Computed values

MgCd$_{6}$Se$_{5}$Te$_{2}$ in R3m
functional: r2SCAN
cell volume per atom: 30.4 Å3/atom

La$_{4}$Ni$_{8}$CuAgSb$_{6}$ in I$\bar{4}$2m
functional: PBEsol
cell volume per atom: 18.9 Å3/atom

C$_{18}$H$_{18}$Br$_{2}$N$_{2}$O$_{2}$ in P$\bar{1}$, at 1 GPa
functional: HSE06+D3(BJ)
calculated lowest direct bandgap: 4.400 eV
hole effective mass (harmonic mean over directions): 2.877 m_e

Nb$_{3}$Ru$_{5}$Ni$_{4}$ in Pmmm
functional: PBEsol
Debye temperature (elastic): 491.0 K

W$_{3}$CrMn$_{8}$ in P3m1
functional: r2SCAN
DOS within ~0.4 eV of E$_{F}$: 1.263 states/eV per atom

Pd$_{5}$S in C2/m
functional: HSE06
DOS within ~0.2 eV of E$_{F}$: 0.433 states/eV per atom

BaAu$_{2}$Si in P6$_{3}$/mmc
functional: r2SCAN
K$_{0}$: 66 GPa

Hf$_{3}$TiBi$_{2}$As$_{2}$ in P$\bar{3}$m1, P-3m1 order with 50% unlike pairs
functional: r2SCAN+SOC
DOS within ~0.4 eV of E$_{F}$: 0.345 states/eV per atom

Ba$_{2}$Au$_{3}$In$_{4}$Ga in P$\bar{4}$m2, -1.5% biaxial strain in the (100) plane
functional: r2SCAN
cell volume per atom: 25.9 Å3/atom

neptunium disilicide in C2/c, +3.6% uniaxial strain along [010], other dimensions held
functional: PBEsol
average nearest-neighbor distance ⟨d$_{NN}$⟩: 2.519 Å
minimum distance from Np to its nearest neighbors: 2.971 Å
largest Np–ligand distance in the first coordination shell: 3.082 Å

Mn$_{2}$FeCo$_{4}$Ni$_{5}$ in Pmm2
functional: MEAM (force field)
cell volume per atom: 11.3 Å3/atom

Ca2PbBiO6 in R3, -1.5% biaxial strain in the (10-10) plane
functional: r2SCAN
DOS within ~0.2 eV of E$_{F}$: 0.189 states/eV per atom
total energy per atom referenced to zero strain: 3.926 meV per atom
mean in-plane normal stress in the tension-positive convention: -2.639 GPa

CoCu$_{4}$In in F$\bar{4}$3m, +0.8% biaxial strain in the (001) plane
functional: mBEEF
remark: doubtful: the cells may be in different spin or electronic states, so their differences needn't come from the stated change
net magnetic moment μ: 0.29 μB per atom

Sn$_{5}$Mg$_{2}$Se$_{3}$Te$_{4}$ in Imm2
functional: PET-OMAD-S (machine-learned potential)
remark: without LO-TO splitting
ω$_{max}$(Γ): 233 cm^-1

Sn$_{5}$SeTe$_{4}$ in R$\bar{3}$m
functional: MACE-MPA-0 (machine-learned potential)
K$_{0}$: 39 GPa

CuFeBr$_{2}$I$_{2}$ in P1, -1% biaxial strain in the (010) plane
functional: PBEsol
hole effective mass (harmonic mean over directions): 1.221 m_e
maximum local spin moment: 3.464 Bohr magnetons
total energy per atom referenced to zero strain: 0.446 meV per atom
mean in-plane normal stress in the tension-positive convention: -0.225 GPa